PET-MAD-S 1.6 (machine-learned potential) predicts that CsNa$_5$Bi$_2$ in P3m1 has a C44 of 6.23 GPa, a Poisson's ratio (Voigt–Reuss–Hill average) of 0.208, a v$_L$ (polycrystal) of 2.561 km/s, a polycrystalline transverse sound velocity of 1.555 km/s and an elastic Debye temperature θ$_D$ of 153.5 K.
DFT (PBEsol) predicts that LiClF6 in R-3 has an enthalpy of formation of -1.18 eV per atom.